First-principles data

## NaLiTa2S4 [P-3m1, trigonal], neutral Li vacancy, 72 atoms per supercell, pure elements as reference
DFT-r2SCAN results
formation energy: 1.53 eV

## BaSr2Ag6 [P6/mmm, hexagonal], (10-10) facet, 21.4 Å thin film
DFT (LDA) results
remark: doubtful: it includes the strain energy of another functional's geometry
surface energy: 1.01 J/m2

## barium zincate [Pnma, orthorhombic], (100) facet, 11.9 Å thin film
DFT-r2SCAN results
electron affinity: 1.41 eV

## Pb3CdTe4 [R-3m, rhombohedral], (11-20) facet, 6.7 Å thin film
DFT-PBEsol results
surface energy: 0.43 J/m2

## SrPbSe2 [P4/mmm, tetragonal], (110) facet, 12.3 Å thin film
DFT-r2SCAN results
theoretical smallest direct gap: 1.664 eV

## Cs2ZnSnTe3Se [Cm, monoclinic]
GAM results
mean electron effective mass: 0.57 m_e

## IrNi2 [I4/mmm, tetragonal], (001) facet, 15.4 Å thin film
OFR2 results
density of states within about 0.2 eV of the Fermi level: 1.719 states/eV per atom

## SbNSe [P21/c, monoclinic]
r2SCAN+D3(BJ) results
remark: doubtful: it includes the strain energy of another functional's geometry
formation energy: -0.07 eV/atom